tetragonal Nb2Pt9Al (space group P4/mmm), Zn_Pt (site 3 of 4), on 1 of 18 sublattice sites by TM -> density of electronic states g(E) within roughly 0.4 eV on either side of the Fermi level 0.772 states/eV per atom
Y3PtPd2Sn3 (space group P31m), neutral Pt-on-Pd antisite, 27-atom cell by r2SCAN meta-GGA -> density of electronic states g(E) within roughly 0.4 eV on either side of the Fermi level 0.346 states/eV per atom
ZrRuP (space group P31m), Sb substituting for P (next to 3 Ru and 6 Zr), 1 in 9 by DFT (PBEsol) (remark: doubtful: the average over energy may be far from the value at the Fermi level itself, and can even change the other way) -> density of electronic states g(E) within roughly 0.4 eV on either side of the Fermi level 0.511 states/eV per atom
cubic V3Ga2N (space group P4_132), F_N, on 1 of 4 sublattice sites by r2SCAN+SOC -> density of electronic states g(E) within roughly 0.4 eV on either side of the Fermi level 0.637 states/eV per atom
tetragonal MnIrPtGa (space group I-4m2), Au_Ir, on 1 of 8 sublattice sites by r2SCAN meta-GGA -> density of electronic states g(E) within roughly 0.4 eV on either side of the Fermi level 0.264 states/eV per atom, cell spin magnetic moment 0.000 μ_B, maximum atom-resolved spin moment 4.018 μ_B
orthorhombic Sc4HfN5 (space group Immm), B_N (site 3 of 3), doped with 10% boron by vdW-DF-cx -> density of electronic states g(E) within roughly 0.4 eV on either side of the Fermi level 0.220 states/eV per atom
V6MoFe (space group Pm-3), neutral Mo vacancy, 32-atom cell by r2SCAN meta-GGA -> density of electronic states g(E) within roughly 0.4 eV on either side of the Fermi level 1.067 states/eV per atom
tetragonal TaV2Ge2 (space group P4/mbm) by MS0 -> density of electronic states g(E) within roughly 0.4 eV on either side of the Fermi level 0.665 states/eV per atom